Within r²SCAN, an O atom (bonded to 1 In, 1 Ga and 1 Zn; 3.93 Å from the defect) at interstitial H (charge +1; as a hydroxyl; nearest metals Ga at 2.2 Å, Zn at 2.3 Å, Zn at 2.4 Å, In at 3.1 Å and Ga at 3.1 Å) in a-InGaZnO$_4$ (low density, 4.75 g/cc) (remark: not checked against measurements; a learned potential made the glass; includes a lasting rearrangement of the glass; without the cell's charged background, about 0.2 eV higher per unit of positive charge; with the core hole its sign may differ) is found to have an initial-state O 1s binding-energy shift (relative to its element's mean in the defect-free film) of -0.04 eV and an initial-state O 1s binding-energy shift (relative to the same atom without the defect) of -0.02 eV.

Within HSE06, polar orthorhombic (Pca21) ZrO2 with Sc on 12.5% of the cation sites and F on 6.25% of the anion sites (stress-free, one quasi-random Zr28Sc4O60F4 cell) is found to have a mean static permittivity (at fixed strain) of 23.1, a static permittivity along the long axis a (at fixed strain) of 20.0, a static permittivity along b (at fixed strain) of 24.0 and a static permittivity along the polar axis c (at fixed strain) of 25.2.

The band of the rock of CH3 bonded to Si (mixed with the antisymmetric Si-C stretch of CH3 bonded to Si; the 3rd highest in wavenumber of 3 such; 3 modes per cell) at the reacting site after the step O-H* + SiMe3Cl → O-SiMe3* + HCl on hydroxylated ($\bar{1}$11)-oriented monoclinic HfO$_2$ surface with 2.3 × 10¹⁴ terminal and 2.3 × 10¹⁴ bridging OH per cm² (in-plane cell area of 1.3 nm²) was studied in rev-vdW-DF2 (remark: such values missed their lab check in r2SCAN+rVV10; the product may have lower forms), where its harmonic wavenumber (intensity-weighted mean) equals 664 cm-1.

Within r2SCAN+rVV10, the reaction Mo(CO)6 → Mo(CO)5* + CO at a full inhibitor layer of hexafluoroacetylacetone (enol) (bound by Hhfac + NH2* → C5HO2F6* + NH3; 1.7 per nm²), less one molecule per cell, on NH$_2$/NH-terminated amorphous Si$_3$N$_4$ (4.3 NH$_2$/nm², 4.3 NH/nm²) (A = 1.16 nm² per cell) (remark: not checked against measurements; its edge-sharing tetrahedra may be unusually reactive; one patch of a glass that a learned potential made; the slab has a lower form) is found to have a transition-state energy (relative to the separated reactants) of 0.87 eV, an activation barrier (from the adsorbed state) of 1.59 eV, a shift of the transition-state energy by the inhibitor (inhibited less uninhibited surface, each at its best site) of 0.33 eV, a reaction energy (from the separated reactants to the adsorbed products) of 0.22 eV and a reaction energy (from the separated reactants to the separated products) of 0.37 eV.

Interstitial N in 4H-silicon carbide (No. 186) (total magnetic moment 0 μB for q = +1 and 1 μB for q = 0) was studied in r²SCAN, where its mass-weighted displacement ΔQ between the charge states (+1/0) equals 0.74 amu^½ Å and its largest displacement of an atom between the charge states (+1/0) equals 0.08 Å.

an isolated pair of neutral Be and Hg atoms (lowest electronic state found) was studied in scalar-relativistic r2SCAN, where its highest occupied orbital energy (0.45 Å apart) equals -5.29 eV, its highest occupied orbital energy (0.5 Å apart) equals -5.28 eV, its highest occupied orbital energy (0.6 Å apart) equals -5.31 eV, its highest occupied orbital energy (0.7 Å apart) equals -5.23 eV, its highest occupied orbital energy (0.8 Å apart) equals -4.40 eV and its highest occupied orbital energy (0.9 Å apart) equals -4.16 eV.

An O atom (bonded to 4 In; 2.79 Å from the defect) at interstitial H (charge -1; as H on metal; nearest metals In at 1.8 Å, In at 2.1 Å, In at 2.9 Å, In at 2.9 Å and In at 3.2 Å) in amorphous In-Ga-Zn oxide (In:Ga:Zn = 10:1:1) was studied in r²SCAN (remark: such values missed their lab check; a learned potential made the glass; usually not the lowest form at this charge), where its quadrupole coupling C_Q of ¹⁷O equals -2.03 MHz and its field-gradient asymmetry η equals 0.12.

o-Hf$_{0.25}$Zr$_{0.75}$O$_2$ (Pca2₁, polar) with 1.56% of O sites vacant and uncompensated (zero stress, one Zr$_{24}$Hf$_8$O$_{63}$ special quasirandom structure (SQS)) was studied in LDA (remark: not checked against measurements), where its mean static permittivity (at fixed strain) equals 23.7, its mean optical permittivity equals 5.68, its static permittivity along the long axis a (at fixed strain) equals 20.9, its static permittivity along b (at fixed strain) equals 25.8 and its static permittivity along the polar axis c (at fixed strain) equals 24.3.

Sc-doped ZnO (P63mc, 2.78% of Zn sites substituted, 1.2×10²¹ cm⁻³) (periodic charge-neutral doping, pristine r2SCAN lattice constants, SOC not included) was studied in TASK on r2SCAN geometries (remark: not checked against measurements), where its Fermi level above the conduction band edge (undoped host with as many electrons in rigid bands) equals 1.139 eV and its density of states at the Fermi level (undoped host with as many electrons in rigid bands) equals 2e+21 per eV per cm³.

Within r2SCAN on HSE06 geometries, C substituting for Si adjacent to N substituting for O in low quartz (silica) (charge 0, spin 1/2, about C1 symmetry, nucleus: O with 1 C at 1.39 Å and 1 Si at 1.64 Å, 2.26 Å from the atom with the most spin) is found to have a quadrupole coupling eQVzz/h of ¹⁷O of -10.0 MHz and a net spin on the atom (in its Voronoi cell) of 0.060 electrons.

Within DD-PBE0 on HSE06 geometries, interstitial F next to interstitial H in monoclinic ZrO2 (P21/c) (charge -1, spin 1/2, about C1 symmetry, nucleus: Zr with 7 O at 2.11 to 2.30 Å and 1 H at 2.43 Å, with the most spin) (remark: hardly checked against measurements for such a metal; this charge is never the stable one; much of the isotropic part may be the PAW potential's error; the isotropic part is numerically unsure by about 3 MHz; the orbital term is left out, and may be large; the isotropic part lacks core polarization) is found to have an isotropic ⁹¹Zr hyperfine coupling a of 69.2 MHz.

B4 ZnO with 6.25 uncompensated O vacancies per 100 O sites (monodomain state, Zn$_{48}$O$_{45}$ cell at its equilibrium lattice parameters) was studied in r2SCAN+rVV10 (remark: not checked against measurements; may be wrong, to judge by measurements), where its piezoelectric constant d33 equals 11.1 pm/V, its piezoelectric constant d31 equals -5.3 pm/V, its piezoelectric constant d15 equals -11.0 pm/V and its piezoelectric constant d33,f of a clamped film (along c) equals 5.95 pm/V.

Within ωB97M-V//ωB97X-D3(BJ), the gas-phase dissociative electron attachment e⁻ + AlMe(OAc) → AlMe + OAc⁻ (remark: not checked against measurements) is found to have a thermochemical threshold energy at 0 K of 0.87 eV.

A Ga atom (neighbours O at 1.90, 2.01, 2.01, 2.05 and 2.18 Å; H at 1.73 Å; nearest metal Ga at 2.96 Å; 1.73 Å from the defect) at an O vacancy holding one H (charge 0; as H on metal; the missing O was bonded to 3 Ga; nearest metals Ga at 2.2 Å, Ga at 2.4 Å, Ga at 2.6 Å, Ga at 3.1 Å and Ga at 3.3 Å) in Ga$_2$O$_3$ in the amorphous phase was studied in HSE06 on r2SCAN geometries (remark: not checked against measurements; a learned potential made the glass; this method's Ga and In couplings were 30 to 70% too small in two measured radicals; the isotropic part lacks core polarization; this form is never the stable one in HSE06), where its isotropic ⁶⁹Ga hyperfine coupling equals 37.5 MHz, its principal ⁶⁹Ga hyperfine value (smallest in size) equals 35.3 MHz, its principal ⁶⁹Ga hyperfine value (middle in size) equals 35.5 MHz and its principal ⁶⁹Ga hyperfine value (largest in size) equals 41.6 MHz.

Within CCSD(T)//PBE0-D3(BJ), the gas-phase reaction Pt(dmap)2 + H2O → Pt(OH)(dmap) + Hdmap (dmap: 1-dimethylamino-2-propoxo) (remark: not checked against measurements) is found to have a reaction enthalpy at 298 K of 201.5 kJ/mol.

Within r2SCAN+rVV10, polar orthorhombic (Pca21) Hf0.5Zr0.5O2 with Sn on 6.25% of the cation sites (stress-free, one quasi-random Hf15Zr15Sn2O64 cell) is found to have a mean Born effective charge of Sn of 4.58 e, a mean Born effective charge of Hf of 5.23 e, a mean Born effective charge of Zr of 5.32 e and a mean Born effective charge of O of -2.62 e.

Within r²SCAN, cleavage through a sheet of interstitial H in the (10-10) plane of AlN (P63mc) (wurtzite structure, 6.47 H per nm² or 1 per primitive cell of the plane, neutral cell, cut between atomic planes 1.79 Å apart, with Al and N outermost on both sides) is found to have a largest atomic magnetic moment (rigidly separated, far apart) of 0.31 μB.

Within r2SCAN+rVV10, NH adsorbed on bare Co(0001) (coverage 1.19 per nm², intact) (remark: this method missed its lab check) is found to have an adsorption energy (negative if bound) of -4.71 eV.

Within r2SCAN with semicore states, a Zn atom (bonded to 4 O at 1.88 to 2.07 Å) in amorphous Ga-Zn oxide (Ga:Zn = 2:1) (defect-free, quenched sample 1) (remark: such values missed their lab check; a learned potential made the glass) is found to have a quadrupole coupling C_Q of ⁶⁷Zn of -29.1 MHz.

Within rev-vdW-DF2, the reaction AlCpI2* → AlI2* + (Cp)* on Al/Ir-terminated IrAl(110) (remark: this method missed its lab check; further bonds break past the saddle) is found to have an activation barrier from the adsorbed reactant of 0.71 eV and an energy of the transition state relative to the gas-phase reactant of -2.94 eV.

the surface reaction CH$_2$CHCHCH* + O* ⟶ CHCHCHCH* + OH* on the Ru(0001) slab was studied in harmonic transition-state theory on optB88-vdW//rev-vdW-DF2 (remark: the same calculation in rev-vdW-DF2 missed its lab check on barriers), where its log10 of the forward rate constant in s⁻¹ (200 °C, per site at unit coverages) equals -3.4, its log10 of the forward rate constant in s⁻¹ (300 °C, per site at unit coverages) equals -0.6, its log10 of the forward rate constant in s⁻¹ (400 °C, per site at unit coverages) equals 1.4 and its log10 of the backward rate constant in s⁻¹ (300 °C, per site at unit coverages) equals 2.4.

CHOH adsorbed on Mo/N-terminated β-Mo2N(001) was studied in RPBE//rev-vdW-DF2 (remark: the same calculation in rev-vdW-DF2 missed its lab check; the program warned about an electronic state; some starts fell apart, so it may be short-lived), where its formation energy (against CH4(g), H2O(g) and H2(g)) equals 1.94 eV.

Within LC-ωPBE-D3(BJ)/SMD//B3LYP-D4, the aqueous-phase reaction between Si(OH)(NH$_2$)$_2$(NHSiH$_3$) and H$_2$O$_2$ forming SiH$_3$(NH$_2$) and Si(OH)(NH$_2$)$_2$(OOH) (in pure water, 1 M undissociated molecules, continuum solvation only) (remark: checked against only a few measurements) is found to have a Gibbs energy of reaction at 25 °C of -16.4 kJ/mol.

C substituting for In in cubic indium oxide (In site symmetry C2, defect charge +1, C off-site (interstitial + vacancy type), excl. free-carrier scattering, N$_{def}$ = 1e20 cm^-3) was studied in HSE06 (partly with r2SCAN force constants) + T-matrix and Boltzmann transport (remark: the same calculation in r2SCAN missed its lab check on dopants that give free carriers; the defect's scattering is probably a little low; rough, as an atom is too loosely held to be harmonic), where its lattice thermal conductivity at 200 K equals 12.4 W/(m K), its lattice thermal conductivity at 400 K equals 6.91 W/(m K) and its lattice thermal conductivity at 600 K equals 5.08 W/(m K).

Within ωB97M-V//ωB97X-D3(BJ), the gas-phase ion-pair formation e⁻ + GaMeCl2 → GaMeCl⁺ + Cl⁻ + e⁻ (remark: not checked against measurements) is found to have a thermochemical threshold energy at 0 K of 7.75 eV.

Within LAK on r2SCAN geometries, an O atom (neighbours Ga at 1.83 Å (which has 4 O), Zn at 1.86 Å (4 O), In at 2.08 Å (5 O); 3.05 Å from the defect) at an O vacancy holding one H (charge +1; as H on metal; the missing O was bonded to 2 In, 1 Ga and 1 Zn; nearest metals In at 2.0 Å, In at 2.2 Å, Ga at 2.3 Å, Zn at 2.9 Å and Ga at 3.3 Å) in amorphous mixed oxide of indium, gallium and zinc in the atomic proportions 3:1:2 (remark: such values missed their lab check; a learned potential made the glass) is found to have a quadrupole coupling C_Q of ¹⁷O of 5.03 MHz and a field-gradient asymmetry η of 0.26.

Within TASK, oxygen vacancy (V_O) close to the interface between amorphous HfO$_2$ and amorphous InGaZnO$_4$ (0.7 Å deep in the a-HfO$_2$ layer measured from interface 2, bonded to 2 Hf and 1 Zn) (remark: one site in one model; shallow levels aren't counted; a lower structure may be missing) is found to have a stable charge across the gap of amorphous InGaZnO4 of 2 e.

Within rev-vdW-DF2//r2SCAN+rVV10, the ligand transfer F* + AlCl(CH3)2 → Cl* + AlF(CH3)2, which hands Cl to a top Al atom (originally bonded to 3 O and 3 F; already with 1 Cl in place of as many F) on fluorinated α-Al$_2$O$_3$(0001) with 15.3 F/nm² (surface area of 1.37 nm² per cell) (remark: not checked against measurements; a surface atom is also pulled from its site) is found to have a reaction energy (from the separated reactants to the adsorbed products, before desorption) of 0.41 eV.

Within transition-state theory on optB88-vdW//r2SCAN+rVV10, the reaction OH* + aniline → NHPh* + H2O on Si0.5Ge0.5(100), with OH on each dimer's Si and H on its Ge, on alternate sides of the row (1.22 nm² supercell, gas pressure 10 Pa) (remark: r2SCAN+rVV10 missed its lab check on sticking probabilities; one random arrangement of the alloy; with estimated vibrations) is found to have a Arrhenius activation energy of the reaction from the adsorbed state (250 °C) of 1.47 eV, a log10 of the rate constant of the reaction from the adsorbed state in s⁻¹ (250 °C) of -2.2, a log10 of the reverse rate constant in s⁻¹ (250 °C) of 1.0 and a log10 of the reaction probability per collision (250 °C) of -12.6.

a Cp adlayer on Si-terminated TaSi$_2$(10$\bar{1}$2) (in-plane cell area 1.53 nm²) was studied in rev-vdW-DF2 (remark: not checked against measurements), where its mean formation energy per adsorbate (0.7 per nm², against CH4(g) and H2(g)) equals 5.19 eV, its mean formation energy per adsorbate (1.3 per nm², against CH4(g) and H2(g)) equals 5.26 eV, its mean formation energy per adsorbate (2.0 per nm², against CH4(g) and H2(g)) equals 5.34 eV, its mean formation energy per adsorbate (2.6 per nm², against CH4(g) and H2(g)) equals 5.40 eV, its mean formation energy per adsorbate (3.3 per nm², against CH4(g) and H2(g)) equals 5.53 eV and its mean formation energy per adsorbate (3.9 per nm², against CH4(g) and H2(g)) equals 5.60 eV.

Fe substituting for Ga adjacent to Si substituting for Ga in gallium nitride (charge +1, C1 symmetry, local vibrational mode: the 3rd highest of 7) was studied in r²SCAN (remark: may lie within the host's longitudinal optical band), where its harmonic wavenumber equals 772 cm-1 and its harmonic wavenumber (³⁰Si in place of ²⁸Si at the defect's Si) equals 769 cm-1.

Within HSE06 on r2SCAN geometries, a Zn atom (bonded to 5 O; 3.99 Å from the defect) at an O vacancy holding one H (charge +1; as H on metal; the missing O was bonded to 3 In and 1 Zn; nearest metals Zn at 1.9 Å, In at 2.2 Å, In at 2.6 Å, In at 2.7 Å and Zn at 2.7 Å) in amorphous indium-zinc oxide (1:1 In:Zn) (remark: such values missed their lab check; a learned potential made the glass) is found to have a quadrupole coupling C_Q of ⁶⁷Zn of 23.1 MHz.